compound & case & method & remark & result \\
\hline
Si-N bond-breaking reaction in wet etching of silicon nitride by aqueous HF plus H$_{3}$O⁺ (cluster model Si(NHSiH$_{3}$)(NH$_{2}$)$_{2}$-NH$_{2}$) & reactants plus 3 explicit H2O, preformed etchant complex conc. 1 M, associative mechanism & r2SCAN-D4/SMD//B3LYP-D4 & this method missed its lab check & Gibbs energy of the fourth transition state relative to the separated reactants (Si-F forms, 25 °C) -74.8 kJ/mol; Gibbs energy of the fourth intermediate relative to the separated reactants (adduct, 25 °C) -158.3 kJ/mol; Gibbs energy of the fifth transition state relative to the separated reactants (Si-N breaks, 25 °C) -124.9 kJ/mol; Gibbs energy of the product complex relative to the separated reactants (25 °C) -156.9 kJ/mol \\
a-GaZnO (Ga:Zn = 1:1) & O vacancy (charge +1; the missing O was bonded to 1 Ga and 2 Zn; nearest metals Zn at 1.7 Å, Ga at 1.9 Å, Zn at 2.1 Å, Ga at 3.1 Å and Ga at 3.4 Å) & LAK on r2SCAN geometries & not checked against measurements; a learned potential made the glass; this form is never the stable one in HSE06 & standard deviation of the whole ESR pattern from In, Ga and H hyperfine splittings 43.4 mT; standard deviation of the whole ESR pattern from In, Ga and H hyperfine splittings (without the nucleus that adds most) 2.6 mT; participation ratio of the spin (as a share of a cell of about 160 atoms) 0.049 \\